Formula, Space group, Theory, Result
CaGa2S4, P21/c, r2SCAN shifted to the HSE06 gap, n(0) 2.22; high-frequency relative permittivity 4.94; n(589 nm) 2.31; birefringence in the long-wavelength limit 0.047; birefringence (λ = 589 nm) 0.049; reciprocal dispersive power 21
LiTlGa2Cl8, R-3, r2SCAN shifted to the HSE06 gap + spin-orbit coupling, n(0) 1.81; high-frequency relative permittivity 3.27; n(589 nm) 1.84; birefringence in the long-wavelength limit 0.015; birefringence (λ = 589 nm) 0.017; reciprocal dispersive power 37
Ba3Mn2NbO9, C2/m, r2SCAN+U shifted to the HSE06 gap, n(0) 2.60; high-frequency relative permittivity 6.78; n(589 nm) 2.84; birefringence in the long-wavelength limit 0.534; birefringence (λ = 589 nm) 1.051; direct absorption onset at α = 1 μm⁻¹ 1.83 eV
In3MnO6, R-3, r2SCAN+U shifted to the HSE06 gap, n(0) 2.26; high-frequency relative permittivity 5.10; n(589 nm) 1.82; birefringence in the long-wavelength limit 0.082; birefringence (λ = 589 nm) 0.413; direct absorption onset at α = 1 μm⁻¹ 1.49 eV
O6RhSnSr2, P21/c, r2SCAN shifted to the HSE06 gap, n(0) 2.71; high-frequency relative permittivity 7.36; n(589 nm) 1.92; birefringence in the long-wavelength limit 0.279; birefringence (λ = 589 nm) 2.804; direct absorption onset at α = 1 μm⁻¹ 1.70 eV
InMn2O6Sc, R3, r2SCAN+U shifted to the HSE06 gap, n(0) 2.63; high-frequency relative permittivity 6.94; n(589 nm) 2.80; birefringence in the long-wavelength limit 0.003; birefringence (λ = 589 nm) 0.975; direct absorption onset at α = 1 μm⁻¹ 1.71 eV
CsMn5S8, P1, r2SCAN shifted to the HSE06 gap, n(0) 3.14; high-frequency relative permittivity 9.89; n(589 nm) 3.27; birefringence in the long-wavelength limit 0.286; birefringence (λ = 589 nm) 0.772; direct absorption onset at α = 1 μm⁻¹ 1.20 eV
GaGeS3, C2/m, r2SCAN+rVV10 shifted to the HSE06 gap, n(0) 2.54; high-frequency relative permittivity 6.47; n(589 nm) 2.71; birefringence in the long-wavelength limit 0.131; birefringence (λ = 589 nm) 0.127; direct absorption onset at α = 1 μm⁻¹ 2.61 eV
GdI3O9, P21/c, r2SCAN shifted to the HSE06 gap, n(0) 1.97; high-frequency relative permittivity 3.89; n(589 nm) 2.02; birefringence in the long-wavelength limit 0.096; birefringence (λ = 589 nm) 0.104; reciprocal dispersive power 29
CoMg14NiO16, P4/mmm, r2SCAN+U shifted to the HSE06 gap, n(0) 1.74; high-frequency relative permittivity 3.02; n(589 nm) 1.76; birefringence in the long-wavelength limit 0.016; birefringence (λ = 589 nm) 0.019; reciprocal dispersive power 55
H5K3Mg, I4/mcm, r2SCAN shifted to the HSE06 gap, n(0) 1.61; high-frequency relative permittivity 2.60; n(589 nm) 1.65; birefringence in the long-wavelength limit 0.010; birefringence (λ = 589 nm) 0.013; reciprocal dispersive power 22
Rb2SiTe4Zn, I-42m, r2SCAN+rVV10 shifted to the HSE06 gap, n(0) 2.49; high-frequency relative permittivity 6.20; n(589 nm) 2.74; birefringence in the long-wavelength limit 0.260; birefringence (λ = 589 nm) 0.326; direct absorption onset at α = 1 μm⁻¹ 2.51 eV